Simulation summary

ωB97M-V//r2SCAN+rVV10 predicts that the ligand transfer Cl* + Al(CH3)3 → CH3* + AlCl(CH3)2, which hands CH3 to a top Cu atom (originally bonded to 3 Cl) on (110) surface of CuCl (1.60 nm² surface cell) (remark: r2SCAN+rVV10 missed its lab check on barriers; a more strongly bound state lies off this path; no saddle was found; the product has a lower form; the whole slab distorted, so it may not be the real surface) has an overall barrier (largest rise from any state to a later one, desorption included) of 1.74 eV.
RPBE//r2SCAN+rVV10 predicts that the ligand transfer F* + Sn(acac)2 → acac* + SnF(acac), which hands acac to a top Hf atom (originally bonded to 5 F and 1 O) on amorphous HfO2 with 6.7 F/nm² (1.19 nm² surface cell) (remark: r2SCAN+rVV10 missed its lab check on barriers; a higher saddle may lie on the way; a lower path may exist; a more strongly bound state lies off this path; one patch of a glass that a learned potential made; the saddle may be that of another motion; the surface is metastable, as it has a lower form) has an overall barrier (largest rise from any state to a later one, desorption included) of 1.22 eV.
r2SCAN+rVV10 predicts that the reaction O-TaCl4* + H2O → O-TaCl3(OH)* + HCl (co-reactant's ligand exchange; following O-H* + TaCl5 → O-TaCl4* + HCl; the grafted Ta is bonded to two O of the surface; one surface proton has also moved) on hydroxylated (0001) surface of hexagonal La2O3 with 10.0 OH groups per nm² (1.20 nm² surface cell) (remark: this method missed its lab check on barriers; a lower path may exist; the saddle may be that of another motion) has an overall barrier (largest rise from any state to a later one, desorption included) of 1.16 eV.
rev-vdW-DF2 predicts that O diffusing outward at the Ru(0001) surface (subsurface (up to 2.15 Å deep) → surface, most stable site of each, for the weakest-bound O at 10.5 atoms/nm² (6/cell), others still adsorbed) (remark: not checked against measurements) has an overall barrier (without zero-point energy) of 1.40 eV, a zero-point correction to the barrier of -0.05 eV and a rate prefactor (300 °C) of 1.2e+13 s⁻¹.